compound & space group & system & theory & remark & result \\
\hline
wurtzite AlN & P63mc & interstitial N, charge +2, spin 1/2, about C1 symmetry, nucleus: N with 1 N at 1.19 Å and 1 Al at 1.93 Å, part of the defect and with the most spin & r2SCAN on HSE06 geometries & - & ¹⁴N quadrupole coupling constant e²qQ/h 4.11 MHz; atomic spin population (Voronoi partitioning) 0.563 electrons \\
BN & F-43m & interstitial B, charge 0, spin 1/2, about C2v symmetry, nucleus: N with 4 B at 1.52 to 1.58 Å, 2.23 Å from the atom with the most spin, mean of 4 alike & r2SCAN on HSE06 geometries & - & ¹⁴N quadrupole coupling constant e²qQ/h -0.81 MHz; atomic spin population (Voronoi partitioning) 0.019 electrons \\
beta-N4Si3 & P63/m, hexagonal & substitutional arsenic on the nitrogen site, charge -1, spin 1/2, on the N site with 3 Si at a mean 1.74 Å, about C1 symmetry, nucleus: N with 3 Si at 1.71 to 1.76 Å, 1.76 Å from the atom with the most spin & PBEsol on HSE06 geometries & this charge is never the stable one; the sign means little, as η is near 1 & ¹⁴N quadrupole coupling constant e²qQ/h 1.35 MHz \\
hexagonal GaN & - & native gallium interstitial, charge +2, spin 1/2, about C3v symmetry, nucleus: N with 4 Ga at 1.95 to 1.97 Å, 2.73 Å from the atom with the most spin, mean of 3 alike & r2SCAN on HSE06 geometries & - & ¹⁴N quadrupole coupling constant e²qQ/h 0.57 MHz; atomic spin population (Voronoi partitioning) 0.081 electrons \\